- Si-F scission by OH⁻ (aq., SiH$_2$(SiH$_3$)-F cluster for post-halogen-etch Si), with 3 extra explicit water molecules and 1 M etchant, via an associative route: DLPNO-CCSD(T)/CBS//B3LYP-D4 plus ωB97M-V/SMD solvation (remark: this method missed its lab check; the change with temperature is unreliable; rough, as its top isn't a saddle) log10 of the Eyring rate constant per bond (s⁻¹) at 80 °C and 1 M etchant 6.3
- dissociation of adsorbed Si$_2$H$_6$ into 2 adsorbed SiH$_3$ on the Si-terminated TaSi$_2$(10$\bar{1}$2) surface: optB88-vdW//rev-vdW-DF2 (remark: the same calculation in rev-vdW-DF2 missed its lab check; an adsorbate has partly split; it probably has a faster way to split; no saddle, as the path falls straight to the products) top of the proposed energy profile, referenced to the adsorbed reactant 0.30 eV